{"compound": "LaPd5Au2", "space_group": "I4/mmm", "method": "DFT (r2SCAN)", "states at the Fermi level per eV per atom of its element (La 5d)": 0.28, "states at the Fermi level per eV per atom of its element (La 4f)": 0.023, "states at the Fermi level per eV per atom of its element (Pd 4d)": 0.11, "states at the Fermi level per eV per atom of its element (Au 5d)": 0.11}
{"compound": "PtV3C", "space_group": "Imma", "method": "DFT (r2SCAN)", "states at the Fermi level per eV per atom of its element (V 3d)": 0.47, "states at the Fermi level per eV per atom of its element (Pt 5d)": 0.17, "states at the Fermi level per eV per atom of its element (C 2p)": 0.031}
{"compound": "TbCr2Si2", "space_group": "I4/mmm", "method": "DFT (r2SCAN)", "states at the Fermi level per eV per atom of its element (Tb 5d)": 0.41, "states at the Fermi level per eV per atom of its element (Cr 3d)": 0.55, "states at the Fermi level per eV per atom of its element (Si 3p)": 0.20}
{"compound": "Al2AgPd2Sc", "space_group": "P-3m1", "method": "DFT (r2SCAN)", "states at the Fermi level per eV per atom of its element (Sc 3d)": 0.89, "states at the Fermi level per eV per atom of its element (Pd 4d)": 0.17, "states at the Fermi level per eV per atom of its element (Ag 4d)": 0.076, "states at the Fermi level per eV per atom of its element (Al 3p)": 0.37}